DFT results

Compound, Case, Method, Remark, Si-29 contact hyperfine constant [MHz], ²⁹Si anisotropic HFCC A_aniso (A∥ = A_iso + 2A_aniso) [MHz]
silicon, "sulfur-vacancy complex (S_{Si}–v_{Si}), charge +1, spin 1/2, about Cs symmetry, nucleus: Si with 3 Si at 2.36 to 2.48 Å, 3.66 Å from the atom with the most spin, mean of 2 alike", DFT-HSE06, the isotropic part lacks core polarization, -37.9, -2.38